Computed values

| Crystal | System | Functional | Remark | log10 of the reaction rate per free site (s⁻¹) from the gas phase at 1 Torr and 100 °C | log10 of the reaction rate per free site (s⁻¹) from the gas phase at 1 Torr and 200 °C | log10 of the reaction rate per free site (s⁻¹) from the gas phase at 1 Torr and 300 °C | log10 of the reaction rate per free site (s⁻¹) from the gas phase at 1 Torr and 400 °C | log_10 k(100 °C) for barrier crossing by the adsorbed reactant (k in s⁻¹) | log_10 k(200 °C) for barrier crossing by the adsorbed reactant (k in s⁻¹) |
|---|---|---|---|---|---|---|---|---|---|
| (101) surface of α-cristobalite SiO$_{2}$ with 4.9 Q³ silanols per nm² | reaction O-SiHCl(OH)* + H2O → O-SiH(OH)2* + HCl (co-reactant's ligand exchange; following O-H* + SiHCl3 → O-SiHCl2* + HCl and then O-SiHCl2* + H2O → O-SiHCl(OH)* + HCl; the grafted Si is bonded to one O of the surface), calculated in a cell of 1.63 square nanometers | transition-state theory on rev-vdW-DF2//r²SCAN+rVV10 | r2SCAN+rVV10 missed its lab check on barriers; a higher saddle may lie on the way | -4.4 | -3.3 | -2.5 | -2.0 | -2.3 | 0.7 |